Na_Hf in baddeleyite-type HfO2 (charge -2, spin 1/2, about C1 symmetry, nucleus: Hf with 7 O at 1.98 to 2.28 Å, 4.68 Å from the atom with the most spin) was studied in HSE06 (remark: this charge is never the stable one; the isotropic part lacks core polarization), where its principal ¹⁷⁷Hf hyperfine value (smallest in size) equals 1.66 MHz, its principal ¹⁷⁷Hf hyperfine value (middle in size) equals 1.67 MHz and its principal ¹⁷⁷Hf hyperfine value (largest in size) equals 2.53 MHz.